First-principles data

Formula	Space group	Functional	Result
Ag₃V₄O₁₂	P1	r2SCAN	nearest-neighbour V–O distance 1.62 Å; nearest-neighbour Ag–O distance 2.13 Å
ScNbB3	Cmcm	r2SCAN	G-modulus 211 GPa; Young's modulus of elasticity 485 GPa; Poisson's ratio (μ) 0.15; mass density 5.38 g/cm^3; bulk modulus 230 GPa; A^U 0.08
Sc2RhPt	P4/mmm	r2SCAN	average volume of scandium atoms by Bader partitioning 10.1 Å^3; average volume of rhodium atoms by Bader partitioning 23.4 Å^3; average volume of platinum atoms by Bader partitioning 25.0 Å^3
Rb2RuBr2Cl4	I4/mmm	r2SCAN+rVV10	electron mass m* in the basal (ab) plane 3.6 m₀; conduction-band effective mass along c 3.1 m₀